According to DFT (r2SCAN), AlP (space group F-43m) doped with 3.8×10²⁰ cm⁻³ Ge occupying 1.56% of the Al sublattice (periodic dopants in the neutral charge state, lattice vectors of the r2SCAN-relaxed undoped host, spin-orbit effects omitted) (remark: not checked against measurements; its carriers are neither clearly free nor bound) has a dopant-induced VB edge shift (host-core reference) of -0.012 eV, a spectral weight PKm(k) of the valence band edge state of 99 %, a percentage contribution of germanium to the valence band maximum (VBM) of 0.2 %, an energy shift of the bottom of the conduction band on doping, with the cores of the host atoms lined up of -0.021 eV, a conduction-band-edge spectral weight after doping of 99 % and a germanium character of the conduction band edge of 2.2 %.
According to r2SCAN with semicore states, an O atom (bonded to 1 In and 2 Ga at 1.86 to 2.07 Å) in amorphous In-Ga-O with In:Ga = 1:5 (defect-free quenched configuration #4) (remark: such values missed their lab check; a learned potential made the glass) has a ¹⁷O QCC (C_Q) of 5.64 MHz.
According to DD-RSH-CAM, Ru at an interstitial site (Ru_{i}) in argutite (germanium dioxide) (remark: a lower state may be missing; less sure for a partly filled d or f shell; the host's gap may be too wide; this method missed its lab check) has a (+1/+2) double donor level below the conduction band of 0.21 eV.
At the rev-vdW-DF2 level, the saddle point for N migration into the Co/Si-terminated (100) surface of CoSi (5.1×10¹⁴ N atoms/cm² adlayer (4 per cell), weakest-bound atom, others on the surface, between most stable sites at ≤ 2.15 Å and 2.15–4.3 Å depth) (remark: the saddle leads to a state with another adatom moved) shows a height of N relative to the top atomic plane of the clean surface of -2.13 angstrom, a distance between N and the closest Si atom of 1.72 angstrom, a distance between N and the closest Co atom of 1.94 angstrom, a r(N···N) to the closest other N in the layer of 4.56 angstrom and a Bader charge of the nitrogen atom of -1.82 e.
According to optB88-vdW//rev-vdW-DF2, CH2C(O)O(ads) → CHC(O)O(ads) + H(ads) on the Rh(100) surface (remark: the same calculation in rev-vdW-DF2 missed its lab check) has a barrier height from the adsorbed reactant to the transition state of 0.83 eV.
At the DFT-PBEsol level, the band of the symmetric Hf-O stretch of OH bonded to two Hf (mixed with the symmetric Hf-O stretch of O bonded to two Hf; 3 modes per cell) at the reacting site before the step (O)2HfCl2* + H2O → (O)2HfCl(OH)* + HCl (earlier: HfCl4 binds at O-H and loses Cl as HCl, then the grafted group loses Cl as HCl to another O-H) on hydroxylated m-HfO2(-111) surface (OH coverage: 2.3 nm⁻² terminal, 2.3 nm⁻² bridging) (in-plane cell area of 1.3 nm²) (remark: not checked against measurements; less sure, as it couples to atoms that were held) shows an IR band intensity per simulation cell (electric field along the surface normal) of 28 km/mol.
At the r2SCAN+rVV10 level, the band of the skeletal bend at B bonded to two F and Ir (mixed with the Ir-F stretch of F bonded to Ir; the lower in wavenumber of 2 such; one mode per cell) at the reacting site before the step F* + BF2* → BF3 (earlier: BF3 dissociates at its bond to F) on bare Ir(111) (1.0 nm² cell) (remark: not checked against measurements) shows an IR band intensity per simulation cell (electric field along the surface normal) of 1.9 km/mol.
At the TASK on r2SCAN+rVV10 geometries level, Ge_In-substituted γ-InSe (R3m) at an Ge fraction of 3.12% on the In site, 5.3×10²⁰ cm⁻³ (bulk layered material, dopants in the neutral charge state, periodically repeated, on the site beside 3 Se and 1 In above the midplane of its layer (along z), pristine-host r2SCAN+rVV10 cell, 3m point symmetry, without SOC) (remark: not checked against measurements; another form is close in energy, and other methods may prefer it) shows a relative conduction band velocity at EF assuming one electron per dopant (doped over undoped, with the dopant-array band-folding correction) of 0.95, a retained spectral weight (unfolded conduction band, at the level for 1 electron/dopant) of 96 %, a Ge character of the CB (at EF for 1 e⁻ per dopant) of 2.4 % and a host CB weight on the substitution site before doping (at EF for one electron per dopant) of 1.2 %.
According to rev-vdW-DF2, the reaction cyclo[CH(SiCl3)CHCHCHCH]* → cyclo[CH(SiCl2)CHCHCHCH]* + Cl* on Si-terminated ZrSi2(021) (axes c < a < b) (remark: DFT didn't follow the whole path) has a dTS(Si-Cl), breaking bond of 2.28 angstrom, an abs(ν_imag) at the TS, rigid slab of 81 cm⁻¹, a net Bader charge on the adsorbate in the activated complex of -1.53 e and a zero-point energy correction to the forward activation energy of -0.03 eV.
At the r2SCAN molecular dynamics level, one impact of a neutral 50 eV Ar atom on bare Si(100) p(2x2) slab with tilted dimers (incident at 55° from the normal, on a line that passes 1.52 Å from Si 0.7 Å below the top and 1.34 Å from Si 1.4 Å below the top, slab at 0 K, depths below the host's highest atom, negative above it) (remark: one trajectory, not a mean) shows an instantaneous depth of the bombarding particle 26 fs into the trajectory of -1.56 angstrom, an instantaneous depth of the bombarding particle 30.2 fs into the trajectory of -1.20 angstrom, an instantaneous depth of the bombarding particle 48.4 fs into the trajectory of -0.18 angstrom, an instantaneous depth of the bombarding particle 51.8 fs into the trajectory of -0.09 angstrom, an instantaneous depth of the bombarding particle 98.7 fs into the trajectory of -0.22 angstrom and an instantaneous depth of the bombarding particle 179.8 fs into the trajectory of -1.39 angstrom.
According to DFT (r2SCAN), a freestanding 1.02-nm-diameter nanowire oriented along the [110] direction of tantalum nitride (space group Fm-3m) (wire stoichiometry Ta12N12, 24-atom 1D unit cell, alternative spin state, summed moment 0.01 μB/cell, max. local moment 0.43 μB) (remark: not checked against measurements; magnetic here, unlike the bulk, perhaps spuriously; another spin state competes) has a specific ballistic conductance Gb/A along the wire axis at room temperature of 0.356 ×10¹⁵ S/m².
At the HSE06 on r2SCAN geometries level, F-doped rutile GeO2 (P42/mnm) with 3.12% of the O sites substituted (2.2×10²¹ cm⁻³) (periodic dopants in the neutral charge state, lattice vectors of the r2SCAN-relaxed undoped host, spin-orbit effects omitted) (remark: this method missed its lab check) shows a theoretical ΔEg on doping (host-like band edges) of -0.269 eV.
At the r2SCAN+rVV10 level, tetragonal HfO2:S (P42/nmc), 3.12% anion-site substitution (Hf32O62S2 supercell, zero stress) (remark: not checked against measurements; the tetragonal cell is distorted, and is tetragonal only on average) shows a smallest pseudocubic lattice constant of 5.107 angstrom, a middle pseudocubic lattice parameter of 5.114 angstrom and a longest pseudocubic lattice parameter of 5.200 angstrom.
According to r2SCAN+rVV10, N/Cl anion-codoped Pca21 ZrO2, N on 3.12% and Cl on 3.12% of the anion sublattice (shift-across path via Pbcm (O crosses the cation planes), homogeneous reversal, Zr32O60N2Cl2 cell, zero stress) has a volume per cation site at the transition state of 33.95 Å^3 and a theoretical energy gap (at the transition state) of 3.9 eV.
At the vdW-DF2 level, SiH3(NiPr2)(ads) on clean Cu(100) (coverage 0.99 per nm², reacted: split into SiC6H16N (on Cu) and H (on Cu), 1 Si-H bond opened) (remark: the same calculation in r2SCAN+rVV10 missed its lab check; other products may be lower) shows a reactive adsorption energy from the gas (negative if exothermic) of -0.16 eV.
According to hybrid DFT (HSE06), Rh on Zr's site in monoclinic ZrO2 (space group P21/c) (charge +1, spin 1, about C1 symmetry, nucleus: O with 1 Rh at 1.91 Å and 2 Zr at 2.13 to 2.14 Å, 1.91 Å from the atom with the most spin, mean of 2 alike) has an isotropic part of the ¹⁷O hyperfine tensor of -5.63 MHz, a ¹⁷O anisotropic hfi parameter (A∥ − a)/2 of -8.85 MHz, a quadrupolar coupling constant χ of oxygen-17 of -6.65 MHz, an asymmetry parameter of the electric-field-gradient (EFG) tensor of 0.13, a site spin magnetisation (Voronoi-cell integration) of 0.085 electrons and a PAW-sphere s spin population of the atom of 0.002 electrons.
At the HSE06 ΔSCF level, an N atom (bonded to 1 H at 1.03 Å and 3 Si at 1.83 to 1.90 Å; bonded to the added H; 0.8 Å into the 4H-SiC from the interface) at interstitial H (charge +1; at the interface) in a stack of 4H-SiC(11-20) surface covered with nitrided SiO2 (remark: atoms' shifts narrowly missed their lab check; one small model of the interface) shows a N 1s BE (vs. 4H-SiC VBM, calibrated to one measured line) of 398.94 eV.
According to r2SCAN+rVV10, one H2 molecule in non-crystalline Zr2Al2O7 (at one cell's bottleneck, in a ring of 3 Al, 2 Zr and 5 O atoms, centred 1.17 Å from the nearest atom of the undisturbed glass, closest contact H to O 1.74 Å, at the transition state) (remark: a learned potential made the glass; bonds of the glass change; for the intact gas, which may also react with the glass; a lower path may be missing) has a total Bader charge of the molecule of -0.06 e, a bond length r of the molecule of 0.759 angstrom, a greatest distance moved by any atom of the glass of 1.18 angstrom and a ΔE_strain of the amorphous host of 1.35 eV.
At the HSE06 on r2SCAN geometries level, an O atom (bonded to 1 In and 2 Ga; 2.76 Å from the defect) at an O vacancy (charge 0; the missing O was bonded to 3 Ga; nearest metals Ga at 1.6 Å, Ga at 2.5 Å, Zn at 2.6 Å, Ga at 2.6 Å and Ga at 3.3 Å) in amorphous InGaZnO_x (In/Ga/Zn molar ratio 1/3/2) (remark: such values missed their lab check; a learned potential made the glass) shows a ¹⁷O QCC (C_Q) of 4.82 MHz.
According to binary-encounter-Bethe (BEB) theory on G0W0 levels//ωB97X-D3(BJ), gaseous SePhCl (name: chloro(phenyl)selenium) (remark: this method missed its lab check) has a peak total electron-impact ionisation cross-section of 21.6 Å².
According to r2SCAN+rVV10 on rev-vdW-DF2 geometries, an ordered monolayer of the carboxylic acid C13H26O2 (R-COOH → RCOO* + H*, R = dodecyl, H* on a surface anion) on bare rutile SnO2(110) (remark: not checked against measurements; sensitive to the slab's thickness; a small difference, which magnifies errors) has an incremental reaction energy per added molecule (2.33 → 3.11 nm⁻², negative if exothermic) of -2.9 eV.
According to transition-state theory with Eckart tunneling on PBE0-D3(BJ)//ωB97X-D3(BJ), the gas-phase reaction SnCl3I + HI → SnCl2I2 + HCl (remark: the same calculation in ωB97M-V missed its lab check on rates) has a log₁₀ of the second-order rate constant (cm³ molecule⁻¹ s⁻¹) in the infinite-pressure limit at 100 °C of -21.2, a log₁₀ of the second-order rate constant (cm³ molecule⁻¹ s⁻¹) in the infinite-pressure limit at 200 °C of -19.5, a log₁₀ of the second-order rate constant (cm³ molecule⁻¹ s⁻¹) in the infinite-pressure limit at 300 °C of -18.4 and a log₁₀ of the second-order rate constant (cm³ molecule⁻¹ s⁻¹) in the infinite-pressure limit at 400 °C of -17.5.
At the DFT (r2SCAN) level, substitutional B on Si sites at the MoSi2(110)/TaN(0001) interface (tetragonal MoSi2, N-terminated WC-type TaN) (1 solute per 0.71 nm², 4:9 surface unit cell match, twist angle 0.1°, TaN strain 2.8% and 2.5%) (remark: not checked against measurements; an idealized interface, with no sites tried inside the TaN) shows a lowest segregation energy, referenced to a substitutional site in bulk MoSi2 (negative values favour segregation) of -1.04 eV.
At the DFT (r2SCAN) level, diffusion of the pair of substitutional Mo and a vacancy on Si sites along the (110) twin boundary in MnP-type NiSi (remark: not checked against measurements; a path might leave an antisite behind) shows a migration activation energy Ea,m parallel to [001] of 1.94 eV, a migration activation energy Ea,m parallel to [1-10] of 1.94 eV, an excess migration barrier over bulk for the easiest direction of 0.62 eV and a migration barrier in the easiest direction minus the bulk's, plus the segregation energy of -1.29 eV.
At the r2SCAN + one-dimensional multiphonon theory with HSE06 coupling level, a pair made of a B dopant on a Si site and a vacancy on the N sublattice (B_{Si}–V_{N}) in β-silicon nitride (at the N site with 3 Si neighbors (average distance 1.73 Å), spin moment 0 μB in the +2 charge state and 1 μB in the +1 charge state) (remark: one charge is never the lowest (negative U); the carrier changes its orbital on the way; such values missed their lab check badly, and real capture can be far faster) shows a direct multiphonon hole capture cross-section at room temperature, charge state +1 of 7e-23 cm².
According to r2SCAN with semicore states, an In atom (bonded to 6 O at 2.14 to 2.27 Å) in amorphous In2O3 (a-In2O3) (defect-free quenched configuration #7) (remark: such values missed their lab check, which had only other elements; a learned potential made the glass) has a C_Q(¹¹⁵In) of 137 MHz.
At the RPBE on r2SCAN geometries level, a Rh dopant on a Co site (Rh_{Co}) in cobalt disilicide (space group Fm-3m) (Δμi ≤ 0 and vacancy E_f ≥ 0 as the only bounds on the rich limits, no limits from other compounds) (remark: not checked against measurements) shows a solution energy of Rh under Co-rich conditions, relative to bulk Rh of -0.04 eV and a solution energy of Rh under Si-rich conditions, relative to bulk Rh of -1.28 eV.
At the hybrid DFT (HSE06) level, a pair made of a Ca dopant on a Ga site and a Fe dopant on a Ga site (Ca_{Ga}–Fe_{Ga}) in monoclinic gallium oxide (charge -1, spin 5/2, on the Ga site with 6 O at a mean 2.00 Å and the Ga site with 6 O at a mean 2.00 Å, about C1 symmetry, nucleus: Fe with 6 O at 1.88 to 2.13 Å, part of the defect and with the most spin) (remark: transition-metal guests' couplings missed their lab check; the orbital term is left out, and may be large) shows an isotropic component of the ⁵⁷Fe A tensor of -20.8 MHz and a ⁵⁷Fe dipolar hyperfine parameter A_dip (A∥ = A_iso + 2A_dip) of 0.08 MHz.
According to DFT-PBEsol, the band of the antisymmetric Ta-O stretch of OH bonded to Ta (mixed with the bend of OH bonded to Ta; one mode per cell) at the reacting site before the step Ta-O-H* + HfCl4 → Ta-O-HfCl3* + HCl (earlier: TaCl5 binds at O-H and loses Cl as HCl, then H2O replaces the grafted group's Cl with OH, releasing HCl (four times)) on hydroxylated α-cristobalite SiO2(101) (single silanols, 4.9 OH/nm²) (in-plane cell area of 1.6 nm²) (remark: not checked against measurements) has an IR band intensity per simulation cell (electric field along the surface normal) of 60 km/mol.
At the r2SCAN+rVV10 level, the reaction SnH2* → Sn* + H2(g) (elimination from an adsorbed fragment; the group's H leaves with one of its own H atoms) bridging neighbouring atoms of two dimers in one row (Ge and Ge) on otherwise H-terminated Ge(001)-(2×1) (A = 2.56 nm² per surface cell) shows a transition-state interatomic distance of the H–H bond made in the reaction of 1.38 angstrom, a TS bond length of the shorter of the two Sn–H bonds that are cleaved of 1.78 angstrom, a TS bond length of the longer of the two Sn–H bonds that are cleaved of 1.91 angstrom and a lower bound on ν_imag at the transition state of 1251 cm⁻¹.
According to DFT-PBEsol, diffusion of the O vacancy along the Σ3 (112)[1-10] symmetric tilt grain boundary in rock-salt MgO (in the 0 charge state) (remark: the same calculation in r2SCAN missed its lab check; not relaxed in its magnetic state) has a segregation energy relative to the same defect in bulk MgO (negative = favourable) of -0.78 eV.
At the PBEsol on r2SCAN geometries level, an extra Co atom in amorphous In2O3 (charge +3, Fermi level at mid-gap, mean over cells' lowest sites) (remark: not checked against measurements; a learned potential made the glass; an electronic state is unsure) shows a heat of solution relative to bulk Co of -2.49 eV and a solution energy relative to a free Co atom of -8.31 eV.